Calculated properties

MgPtAuZn (I-4m2, No. 119) was studied in DFT (r2SCAN), where its elastic constant C11 equals 160 GPa, its elastic constant C12 equals 108 GPa, its elastic constant C13 equals 130 GPa, its elastic constant C33 equals 166 GPa, its elastic constant C44 equals 67.1 GPa and its elastic constant C66 equals 17.9 GPa. Within DFT (r2SCAN), Sr5Pt2Sn (I4/mcm) is found to have an imaginary part of the interband dielectric function at 0.5 eV of 38, an imaginary part of the interband dielectric function at 0.75 eV of 15, an imaginary part of the interband dielectric function at 1 eV of 12, an imaginary part of the interband dielectric function at 1.25 eV of 12, an imaginary part of the interband dielectric function at 1.5 eV of 14 and an imaginary part of the interband dielectric function at 2 eV of 15.